DFT results

r2SCAN meta-GGA predicts that monoclinic Sr₃Al₂Sn₄ intermetallic (C2/m) has a C46 of -0.5 GPa. r2SCAN meta-GGA gives monoclinic boron carbide (Cm) a C46 of 36.0 GPa. r2SCAN meta-GGA gives Pd8Cu2Bi (C2/m) a C11 of 234 GPa, a C12 of 144 GPa, a C13 of 115 GPa, a C22 of 202 GPa, a C23 of 141 GPa and a C33 of 236 GPa. r2SCAN meta-GGA predicts that orthorhombic dimolybdenum carbide (Pnnm) has a C44 of 157 GPa, a C55 of 148 GPa and a C66 of 200 GPa.